Q: What does r2SCAN+U give for Rb$_2$NaFeO$_3$ [Cmme]?
A: The average Bader charge of Rb is 0.80 e, the average Bader charge of Na is 0.86 e, the average Bader charge of Fe is 1.70 e and the average Bader charge of O is -1.39 e.

Task: estimate the r2SCAN+rVV10 result for KAgHgSe2 [C2/m].
Answer: average Bader charge of K 0.80 e, average Bader charge of Ag 0.23 e, average Bader charge of Hg 0.37 e and average Bader charge of Se -0.70 e